First-principles data

Q: What does r2SCAN meta-GGA give for the (100) surface of olivine-type Mn2SiS4 in Pnma?
A: The surface energy is 0.33 J/m2.